- D022 TaAl3 (I4/mmm), Hf substituting for Ta, 1 in 9: DFT-PBEsol density of states within about 0.4 eV of the Fermi energy 0.210 states/eV per atom
- ε-TiH2 (I4/mmm, #139), O incorporated on the H sublattice, 6.25% O-doped: DFT (r2SCAN) density of states within about 0.4 eV of the Fermi energy 0.425 states/eV per atom
- Mg3Sb2P4 (P-43m), neutral Sb vacancy (site 2 of 2), 36-atom cell: DFT-PBEsol density of states within about 0.4 eV of the Fermi energy 0.193 states/eV per atom
- CaGaN (P4/nmm): DFT-PBEsol (remark: doubtful: the k-mesh, or the interpolation on it, may be too coarse) density of states within about 0.4 eV of the Fermi energy 0.163 states/eV per atom
- tetragonal Al2NiCo (P4/mmm, #123), Ru incorporated on the Co sublattice, 1/8 substitution: DFT-PBE density of states within about 0.4 eV of the Fermi energy 0.516 states/eV per atom
- monoclinic Ti2WNbO8 (Pm, #6): DFT-PBEsol density of states within about 0.4 eV of the Fermi energy 0.422 states/eV per atom
- orthorhombic Cu3Co7 (Amm2, #38), Ni incorporated on the Co sublattice (site 6 of 7), 7.14% Ni-doped: DFT (r2SCAN) density of states within about 0.4 eV of the Fermi energy 0.727 states/eV per atom, DOS spin polarization near E_F -61.51 %, total magnetization of the cell 23.64 Bohr magnetons, largest local magnetic moment (spin contribution) 1.930 Bohr magnetons
- monoclinic ZrHfSe2Te2 (P2/m, #10): rev-vdW-DF2 density of states within about 0.4 eV of the Fermi energy 0.222 states/eV per atom
- Pd3Pt2NiSiGe2 (Pm): DFT (r2SCAN) density of states within about 0.4 eV of the Fermi energy 0.243 states/eV per atom, mixing energy relative to Pd3Pt2NiGe3 and Pd3Pt2NiSi3 in the Pm structure 2.222 meV/atom
- cubic TcCo3 (Pm-3m, #221): DFT-PBE density of states within about 0.4 eV of the Fermi energy 1.475 states/eV per atom, DOS spin polarization near E_F 14.25 %, polycrystalline shear modulus in the Voigt-Reuss-Hill approximation 135.2 GPa, VRH Young's modulus 344.2 GPa, highest Γ-point phonon frequency of the simulation cell 222.6 1/cm, largest local magnetic moment (spin contribution) 0.519 Bohr magnetons
- orthorhombic PtSi (Pnma, #62), Ag incorporated on the Pt sublattice, 6.25% Ag-doped: DFT-PBEsol density of states within about 0.4 eV of the Fermi energy 0.257 states/eV per atom
- Mn2P (P-62m): DFT (LDA) density of states within about 0.4 eV of the Fermi energy 0.985 states/eV per atom, DOS spin polarization near E_F 18.49 %, largest local magnetic moment (spin contribution) 2.440 Bohr magnetons [experiment: ordered moment 1.68 μB (hexagonal, for Mn, 4.2 K, Mn II site)]
- orthorhombic VNbTa2Ti2C6 (Amm2, #38), neutral vacant C site (site 3 of 6), simulation box of 24 atoms: DFT-PBEsol (remark: doubtful: it relaxed to a cell whose proportions differ from the given one's by over 8%) density of states within about 0.4 eV of the Fermi energy 0.370 states/eV per atom
- GeIn2Te4, isolated sheet: DFT-PBEsol density of states within about 0.4 eV of the Fermi energy 0.273 states/eV per atom
- quaternary Heusler CoFeMnSi, neutral Co on the Si site, simulation box of 32 atoms: DFT-PBEsol density of states within about 0.4 eV of the Fermi energy 0.996 states/eV per atom, DOS spin polarization near E_F 19.51 %, total magnetization of the cell 32.35 Bohr magnetons, largest local magnetic moment (spin contribution) 2.341 Bohr magnetons
- C49 HfSi2 (Cmcm), Ge substituting for Si (next to 4 Hf and 4 Si), 25% Ge: PBE+rVV10L density of states within about 0.4 eV of the Fermi energy 0.260 states/eV per atom
- cubic Cu4YLi (F-43m, #216), neutral vacant Cu site, simulation box of 24 atoms: DFT-PBEsol density of states within about 0.4 eV of the Fermi energy 0.517 states/eV per atom
- trigonal In2Fe9GeC3 (P-3m1, #164): RPBE density of states within about 0.4 eV of the Fermi energy 0.999 states/eV per atom, DOS spin polarization near E_F -30.67 %, largest local magnetic moment (spin contribution) 1.261 Bohr magnetons
- monoclinic IrRuMo2O8 (P2/m, #10): DFT (LDA) density of states within about 0.4 eV of the Fermi energy 0.544 states/eV per atom
- ZrSnS2Te2 (P3m1), neutral Sn-on-Te antisite (next to 3 Sn), 24-atom cell: PBE+D3(BJ) density of states within about 0.4 eV of the Fermi energy 0.343 states/eV per atom
- CuSn3O4 (P4mm), Al substituting for Sn (site 3 of 3), 16.7% Al: DFT (LDA) density of states within about 0.4 eV of the Fermi energy 0.097 states/eV per atom
- monoclinic NbTaCN (Pm, #6), neutral vacant Ta site (site 1 of 3), simulation box of 24 atoms: RPBE density of states within about 0.4 eV of the Fermi energy 0.354 states/eV per atom
- rhombohedral InCuGe2O6 (R3, #146): DFT (LDA) density of states within about 0.4 eV of the Fermi energy 0.085 states/eV per atom
- Nb2C (Pnma): DFT (r2SCAN) density of states within about 0.4 eV of the Fermi energy 0.364 states/eV per atom
- Ti4S4Te3Se, sheet: DFT-PBE density of states within about 0.4 eV of the Fermi energy 0.621 states/eV per atom
- TaSiC2 (P3m1), neutral Si interstitial, 36-atom cell: DFT-PBEsol density of states within about 0.4 eV of the Fermi energy 0.275 states/eV per atom
- rock-salt LaSb (Fm-3m), Ba substituting for La, 1 in 16: DFT-PBEsol (remark: doubtful) density of states within about 0.4 eV of the Fermi energy 0.253 states/eV per atom
- AgPb4 (Ccce): WC density of states within about 0.4 eV of the Fermi energy 0.475 states/eV per atom
- rhombohedral Fe7Nb5Ta (R3m, #160): DFT-PBEsol density of states within about 0.4 eV of the Fermi energy 1.177 states/eV per atom, DOS spin polarization near E_F -6.41 %, largest local magnetic moment (spin contribution) 1.253 Bohr magnetons, mixing energy relative to Ta6Fe7 and Nb6Fe7 in the R-3m structure 0.234 meV/atom
- tetragonal Pb3La (P4/mmm, #123), neutral interstitial H atom, (001)-oriented, in-plane biaxial strain of +1%, supercell size 32 atoms: DFT-PBEsol density of states within about 0.4 eV of the Fermi energy 0.614 states/eV per atom
- TaNbAl6 (C2/m): DFT-PBEsol density of states within about 0.4 eV of the Fermi energy 0.169 states/eV per atom
- HfNbTi2O8 (Cmm2), P substituting for O (site 2 of 4), 1 in 16: DFT-PBE density of states within about 0.4 eV of the Fermi energy 0.213 states/eV per atom, DOS spin polarization near E_F 23.89 %, total magnetization of the cell 0.648 Bohr magnetons, largest local magnetic moment (spin contribution) 0.180 Bohr magnetons